Formula, Symmetry, System, Functional, Remark, Lowest zone-center optical phonon frequency (negative if imaginary) [1/cm]
MgZrHg, "P4/nmm, no. 129", -, HSE06, -, 48.20
CuInSnSe4, "Imma, no. 74", -, PET-OMat-S (machine-learned potential), -, 37.44
C2N2O6S2, "C2/c, no. 15", 6 GPa, SevenNet-0+D3(BJ) (machine-learned potential), -, 71.80
Ni6In2Sn4BiSb, "P1, no. 1", -, PET-OMat-S (machine-learned potential), -, 64.05
Rh2Ni3, I4/mmm, -, PBEsol, -, 111.3
Ag2CoAl3, "P4/mmm, no. 123", -, PBEsol, -, 67.53
Ti4PtAl5, "P4/mmm, no. 123", -, EAM (force field), doubtful: it relaxed to a cell whose proportions differ from the given one's by over 8%, 35.26
ZnWN2, "P6_3/mmc, no. 194", -, PBEsol, -, 49.76